Simulation summary

C<sub>12</sub>H<sub>12</sub>ClNO<sub>2</sub>S<sub>3</sub> [P-1, No. 2] by r²SCAN+rVV10 -> electron occupation of the 2p subshell per carbon atom 2.8, centroid of the occupied C 2p PDOS (E<sub>VBM</sub> = 0) -5.39 eV, electron occupation of the 1s subshell per hydrogen atom 0.6, centroid of the occupied H 1s PDOS (E<sub>VBM</sub> = 0) -6.02 eV, electron occupation of the 2p subshell per oxygen atom 4.7, centroid of the occupied O 2p PDOS (E<sub>VBM</sub> = 0) -3.43 eV
parkerite-type Ni<sub>3</sub>Bi<sub>2</sub>S<sub>2</sub> by r²SCAN (remark: metallic, and in good metals electrons carry most of the heat) -> B/G 3.39, longitudinal speed of sound 3.32 km s⁻¹, sound velocity v<sub>T</sub> (shear mode) 1.53 km s⁻¹, mean sound velocity v<sub>m</sub> 1.72 km s⁻¹, characteristic Debye temperature Θ 194 K, κ<sub>min</sub> 0.51 W/m-K